Within PBEsol, ordered KI0.25Cl0.25Br0.5 [I-4] ((001) biaxial strain, ε = +1.5%) (remark: without LO-TO splitting) is found to have a highest-frequency Γ mode without LO–TO splitting of 147 1/cm. TaWRu3Co3 [P4mm] was studied in PBEsol (remark: without LO-TO splitting), where its highest-frequency Γ mode without LO–TO splitting equals 246 1/cm. Within r²SCAN+D3(BJ), Nb3WS8 [C2/m] (remark: without LO-TO splitting) is found to have a highest-frequency Γ mode without LO–TO splitting of 407 1/cm. GePb2Te3 [P-3m1] (at 6 GPa) was studied in HSE06 (remark: without LO-TO splitting), where its highest-frequency Γ mode without LO–TO splitting equals 163 1/cm.